1. Hf4Se3Te5, sheet, +1.5% biaxial strain in its plane: PET-MAD-S 1.6 (machine-learned potential) energy relative to the unstrained cell 3.743 meV/atom, mean in-plane stress, positive in tension 0.868 N/m
2. Sc3CuO [Cmcm], -1% uniaxial strain along [100]: PET-OMat-S (machine-learned potential) energy relative to the unstrained cell 0.617 meV/atom, uniaxial stress, positive in tension -1.249 GPa
3. ScAgV2O7 [C2], -2.4% uniaxial strain along [100]: PET-OMat-S (machine-learned potential) energy relative to the unstrained cell 2.084 meV/atom, uniaxial stress, positive in tension -1.907 GPa
4. In6AlSb7 [R3m], +0.75% uniaxial strain along [1-100]: DFT (r2SCAN) energy relative to the unstrained cell 0.377 meV/atom, uniaxial stress, positive in tension 0.476 GPa
5. Pt3Te2 [R32], -0.75% biaxial strain in the (11-20) plane: PET-OMat-S (machine-learned potential) energy relative to the unstrained cell 1.046 meV/atom, mean in-plane stress, positive in tension -1.071 GPa
6. Ag4Cu3Al [I4/mmm], +3.6% uniaxial strain along [001], other dimensions held: EAM (force field) energy relative to the unstrained cell 8.385 meV/atom, uniaxial stress, positive in tension 4.764 GPa
7. PtPd4Ag3Au [Imm2], +3.38% shear strain between [001] and [100]: MACE-MPA-0 (machine-learned potential) energy relative to the unstrained cell 3.834 meV/atom, shear stress 2.202 GPa
8. wurtzite BeO, -1.2% uniaxial strain along [1-100]: PET-OMat-S (machine-learned potential) energy relative to the unstrained cell 1.178 meV/atom, uniaxial stress, positive in tension -4.418 GPa
9. SrAg3Al2 [P6/mmm], +3% uniaxial strain along [0001], other dimensions held: MACE-MPA-0 (machine-learned potential) energy relative to the unstrained cell 5.808 meV/atom, uniaxial stress, positive in tension 2.787 GPa
10. ordered Cd0.25Hg0.25Zn0.5Te [Cm], +1% biaxial strain in the (001) plane: Stillinger-Weber (force field) energy relative to the unstrained cell 1.385 meV/atom, mean in-plane stress, positive in tension 0.710 GPa
11. K2TeBrCl5 [I4mm], +2.4% uniaxial strain along [100]: DFT-PBEsol energy relative to the unstrained cell 0.434 meV/atom, uniaxial stress, positive in tension 0.373 GPa
12. triclinic NbS3, -1.6% biaxial strain in the (001) plane: r2SCAN+D3(BJ) energy relative to the unstrained cell 5.835 meV/atom, mean in-plane stress, positive in tension -2.981 GPa